First-principles data

Task: estimate the LAK on r²SCAN geometries result for a Ga atom (bonded to 5 O; 3.75 Å from the defect) at interstitial H (charge -1; as a hydroxyl; nearest metals Zn at 2.4 Å, In at 2.6 Å, In at 2.7 Å, In at 2.7 Å and In at 2.8 Å) in non-crystalline In–Ga–Zn oxide with [In]:[Ga]:[Zn] = 5:1:3 (remark: such values missed their lab check; a learned potential made the glass; it may ionize in a larger cell; metals trap two of the electrons, and in HSE06 such forms are almost never as stable as charge +1).
Answer: quadrupole coupling C_Q of ⁷¹Ga -25.7 MHz

Q: What does r2SCAN give for a Ga atom (bonded to 4 O and 1 H; to 5 O without the defect; 1.92 Å from the defect) at an O vacancy holding two H (charge +2; as one H on metal and a hydroxyl; the missing O was bonded to 4 Ga; nearest metals Ga at 1.8 Å, Ga at 2.1 Å, Ga at 2.2 Å, Ga at 2.4 Å and Ga at 3.3 Å) in amorphous form of Ga2O3 (remark: such values missed their lab check; a learned potential made the glass)?
A: The quadrupole coupling C_Q of ⁷¹Ga is 15.8 MHz and the field-gradient asymmetry η is 0.60.

Task: estimate the r2SCAN result for a Ga atom (bonded to 4 O at 1.82 to 1.88 Å) (the higher in coupling of 2 such) in low-density amorphous InGaZnO4 (5.53 g/cm³) (defect-free, quenched sample 1) (remark: such values missed their lab check; a learned potential made the glass).
Answer: quadrupole coupling C_Q of ⁷¹Ga 16.8 MHz and field-gradient asymmetry η 0.64

Task: estimate the HSE06 on r²SCAN geometries result for a Ga atom (bonded to 4 O; 3.79 Å from the defect) at an O vacancy holding two H (charge 0; as two H on metals; the missing O was bonded to 3 In; nearest metals In at 2.1 Å, In at 2.1 Å, In at 2.1 Å, Ga at 3.2 Å and Zn at 3.7 Å) in non-crystalline In–Ga–Zn oxide with [In]:[Ga]:[Zn] = 1:2:1 (remark: such values missed their lab check; a learned potential made the glass; the sign means little, as η is near 1).
Answer: quadrupole coupling C_Q of ⁷¹Ga 19.0 MHz

Q: What does r2SCAN give for a Ga atom (bonded to 4 O; 3.03 Å from the defect) at an O vacancy holding one H (charge +1; as H on metal; the missing O was bonded to 1 In, 1 Ga and 2 Zn; nearest metals Zn at 1.9 Å, Zn at 2.0 Å, Ga at 2.9 Å, Ga at 3.0 Å and In at 3.7 Å) in amorphous In-Ga-Zn oxide (In:Ga:Zn = 4:2:3) (remark: such values missed their lab check; a learned potential made the glass; includes a lasting rearrangement of the glass)?
A: The quadrupole coupling C_Q of ⁷¹Ga is 16.5 MHz and the field-gradient asymmetry η is 0.86.

Q: What does LAK on r²SCAN geometries give for a Ga atom (with a share of the trapped electrons; neighbours O at 1.82, 1.86 and 1.91 Å; nearest metal In at 2.71 Å; 1.48 Å from the defect) at an O vacancy (charge 0; the missing O was bonded to 1 In, 1 Ga and 2 Zn; nearest metals Ga at 1.5 Å, In at 2.0 Å, Zn at 2.1 Å, Zn at 2.8 Å and Zn at 2.9 Å) in non-crystalline In–Ga–Zn oxide with [In]:[Ga]:[Zn] = 5:1:6 (remark: such values missed their lab check; a learned potential made the glass)?
A: The quadrupole coupling C_Q of ⁷¹Ga is 14.1 MHz and the field-gradient asymmetry η is 0.24.

Task: estimate the LAK on r²SCAN geometries result for a Ga atom (bonded to 4 O; 3.28 Å from the defect) at interstitial H (charge -1; as a hydroxyl; nearest metals Ga at 2.4 Å, In at 2.6 Å, Zn at 2.9 Å, Ga at 3.1 Å and Ga at 3.3 Å) in amorphous In-Ga-Zn oxide (In:Ga:Zn = 1:1:2) (remark: such values missed their lab check; a learned potential made the glass; metals trap two of the electrons, and in HSE06 such forms are almost never as stable as charge +1; includes a lasting rearrangement of the glass).
Answer: quadrupole coupling C_Q of ⁷¹Ga -12.9 MHz

Task: estimate the r2SCAN result for a Ga atom (bonded to 5 O; 2.97 Å from the defect) at interstitial H (charge -1; as H on metal; nearest metals In at 2.0 Å, Ga at 2.1 Å, In at 2.2 Å, Ga at 2.6 Å and Ga at 3.0 Å) in non-crystalline In–Ga–Zn oxide with [In]:[Ga]:[Zn] = 2:2:1 (remark: such values missed their lab check; a learned potential made the glass; usually not the lowest form at this charge; the sign means little, as η is near 1).
Answer: quadrupole coupling C_Q of ⁷¹Ga -7.0 MHz and field-gradient asymmetry η 0.95

Task: estimate the LAK on r²SCAN geometries result for a Ga atom (bonded to 5 O; 2.69 Å from the defect) at interstitial H (charge -1; as H on metal; nearest metals Ga at 1.7 Å, Ga at 2.0 Å, Ga at 2.2 Å, Ga at 2.7 Å and Ga at 2.9 Å) in amorphous Ga-Zn oxide (Ga:Zn = 5:1) (remark: such values missed their lab check; a learned potential made the glass; usually not the lowest form at this charge).
Answer: quadrupole coupling C_Q of ⁷¹Ga 22.7 MHz

Q: What does HSE06 on r²SCAN geometries give for a Ga atom (bonded to 4 O; 2.97 Å from the defect) at interstitial H (charge -1; as a hydroxyl; nearest metals Ga at 2.4 Å, Zn at 2.5 Å, Zn at 2.6 Å, Ga at 2.8 Å and Ga at 3.0 Å) in non-crystalline In–Ga–Zn oxide with [In]:[Ga]:[Zn] = 1:1:4 (remark: such values missed their lab check; a learned potential made the glass; it may ionize in a larger cell; metals trap two of the electrons, and in HSE06 such forms are almost never as stable as charge +1)?
A: The quadrupole coupling C_Q of ⁷¹Ga is -9.2 MHz.

Task: estimate the LAK on r²SCAN geometries result for a Ga atom (bonded to 4 O and 1 H; to 5 O without the defect; 1.89 Å from the defect) at an O vacancy holding one H (charge -1; as H on metal; the missing O was bonded to 3 Ga; nearest metals Ga at 1.6 Å, In at 1.8 Å, Ga at 2.1 Å, Ga at 3.1 Å and Ga at 3.4 Å) in amorphous indium gallium oxide with an atomic In:Ga ratio of 1:5 (remark: such values missed their lab check; a learned potential made the glass; metals trap two of the electrons, and in HSE06 such forms are almost never as stable as charge +1).
Answer: quadrupole coupling C_Q of ⁷¹Ga -27.5 MHz

Q: What does LAK on r²SCAN geometries give for a Ga atom (neighbours O at 1.82, 1.84 and 1.86 Å; H at 1.67 Å; nearest metal Zn at 2.96 Å; 1.67 Å from the defect) at an O vacancy holding one H (charge -1; as H on metal; the missing O was bonded to 1 In, 1 Ga and 2 Zn; nearest metals Ga at 1.9 Å, Zn at 2.0 Å, Zn at 2.3 Å, In at 2.9 Å and Zn at 3.5 Å) in non-crystalline In–Ga–Zn oxide with [In]:[Ga]:[Zn] = 1:3:6 (remark: such values missed their lab check; a learned potential made the glass; it may ionize in a larger cell; metals trap two of the electrons, and in HSE06 such forms are almost never as stable as charge +1)?
A: The quadrupole coupling C_Q of ⁷¹Ga is 23.7 MHz and the field-gradient asymmetry η is 0.11.

Task: estimate the HSE06 on r²SCAN geometries result for a Ga atom (bonded to 4 O; to 5 O without the defect; 2.38 Å from the defect) at interstitial H (charge +1; as a hydroxyl; nearest metals Ga at 2.4 Å, In at 2.7 Å, In at 2.8 Å, Ga at 3.1 Å and Ga at 3.3 Å) in amorphous indium gallium oxide with an atomic In:Ga ratio of 1:1 (remark: such values missed their lab check; a learned potential made the glass).
Answer: quadrupole coupling C_Q of ⁷¹Ga -15.8 MHz

Q: What does HSE06 on r²SCAN geometries give for a Ga atom (bonded to 4 O; to 5 O without the defect; 2.24 Å from the defect) at an O vacancy holding one H (charge +1; as H on metal; the missing O was bonded to 3 Ga and 1 Zn; nearest metals Ga at 1.8 Å, Ga at 2.2 Å, Ga at 2.3 Å, Zn at 2.3 Å and Ga at 2.9 Å) in amorphous In-Ga-Zn oxide (In:Ga:Zn = 1:3:2) (remark: such values missed their lab check; a learned potential made the glass)?
A: The quadrupole coupling C_Q of ⁷¹Ga is -19.8 MHz.

Task: estimate the HSE06 on r²SCAN geometries result for a Ga atom (bonded to 5 O; 2.93 Å from the defect) at interstitial H (charge -1; as a hydroxyl; nearest metals Ga at 2.3 Å, Ga at 2.5 Å, In at 2.7 Å, Ga at 2.9 Å and In at 3.1 Å) in amorphous indium gallium oxide with an atomic In:Ga ratio of 1:2 (remark: such values missed their lab check; a learned potential made the glass; metals trap two of the electrons, and in HSE06 such forms are almost never as stable as charge +1).
Answer: quadrupole coupling C_Q of ⁷¹Ga -33.8 MHz

Task: estimate the HSE06 on r²SCAN geometries result for a Ga atom (with a share of the trapped electrons; neighbours O at 1.82, 1.92 and 1.96 Å; nearest metal Zn at 2.43 Å; 1.38 Å from the defect) at an O vacancy (charge 0; the missing O was bonded to 2 Ga and 1 Zn; nearest metals Ga at 1.4 Å, Zn at 1.8 Å, Ga at 2.1 Å, Ga at 3.3 Å and Zn at 3.3 Å) in amorphous gallium zinc oxide with an atomic Ga:Zn ratio of 1:1 (remark: such values missed their lab check; a learned potential made the glass).
Answer: quadrupole coupling C_Q of ⁷¹Ga -24.0 MHz and field-gradient asymmetry η 0.49

Q: What does LAK on r²SCAN geometries give for a Ga atom (neighbours O at 1.86, 1.90, 1.94 and 2.10 Å; H at 1.67 Å; nearest metal Ga at 2.99 Å; 1.67 Å from the defect) at an O vacancy holding two H (charge +2; as one H on metal and a hydroxyl; the missing O was bonded to 1 In and 2 Ga; nearest metals Ga at 1.6 Å, Ga at 2.0 Å, In at 2.6 Å, Ga at 3.2 Å and Ga at 3.3 Å) in non-crystalline In–Ga–Zn oxide with [In]:[Ga]:[Zn] = 1:4:1 (remark: such values missed their lab check; a learned potential made the glass)?
A: The quadrupole coupling C_Q of ⁷¹Ga is -15.9 MHz and the field-gradient asymmetry η is 0.38.

Q: What does HSE06 on r²SCAN geometries give for a Ga atom (bonded to 4 O; 3.99 Å from the defect) at an O vacancy holding one H (charge +1; as H on metal; the missing O was bonded to 2 In and 1 Ga; nearest metals In at 2.1 Å, In at 2.1 Å, Ga at 2.8 Å, Zn at 3.7 Å and Ga at 3.9 Å) in non-crystalline In–Ga–Zn oxide with [In]:[Ga]:[Zn] = 2:1:1 (remark: such values missed their lab check; a learned potential made the glass; includes a lasting rearrangement of the glass)?
A: The quadrupole coupling C_Q of ⁷¹Ga is 24.5 MHz.

Task: estimate the r2SCAN result for a Ga atom (bonded to 5 O; 3.59 Å from the defect) at an O vacancy holding one H (charge -1; as H on metal; the missing O was bonded to 2 In, 1 Ga and 1 Zn; nearest metals Zn at 1.8 Å, In at 1.8 Å, Zn at 2.5 Å, In at 2.7 Å and In at 3.5 Å) in non-crystalline In–Ga–Zn oxide with [In]:[Ga]:[Zn] = 4:1:1 (remark: such values missed their lab check; a learned potential made the glass; it may ionize in a larger cell; metals trap two of the electrons, and in HSE06 such forms are almost never as stable as charge +1).
Answer: quadrupole coupling C_Q of ⁷¹Ga 15.6 MHz and field-gradient asymmetry η 0.48

Q: What does r²SCAN with semicore states give for a Ga atom (bonded to 4 O at 1.82 to 1.93 Å) in non-crystalline In–Ga–Zn oxide with [In]:[Ga]:[Zn] = 3:1:2 (defect-free, quenched sample 2) (remark: such values missed their lab check; a learned potential made the glass)?
A: The quadrupole coupling C_Q of ⁷¹Ga is 23.2 MHz.

Task: estimate the HSE06 on r²SCAN geometries result for a Ga atom (bonded to 4 O at 1.77 to 1.90 Å) in non-crystalline In–Ga–Zn oxide with [In]:[Ga]:[Zn] = 2:1:3 (defect-free, quenched sample 2) (remark: such values missed their lab check; a learned potential made the glass).
Answer: quadrupole coupling C_Q of ⁷¹Ga -15.8 MHz

Q: What does LAK on r²SCAN geometries give for a Ga atom (bonded to 4 O; 2.59 Å from the defect) at interstitial H (charge -1; as H on metal; nearest metals Ga at 1.6 Å, Ga at 1.9 Å, Ga at 2.6 Å, Zn at 2.7 Å and Zn at 3.2 Å) in amorphous Ga-Zn oxide (Ga:Zn = 2:1) (remark: such values missed their lab check; a learned potential made the glass; usually not the lowest form at this charge)?
A: The quadrupole coupling C_Q of ⁷¹Ga is -13.2 MHz.